First-principles data

* GeBiSbTe4 (R3m), neutral Vac_Te (next to 3 Ge and 3 Sb), 28-atom host supercell, chemical potentials taken from the elemental phases: r2SCAN+rVV10 defect formation energy 2.23 eV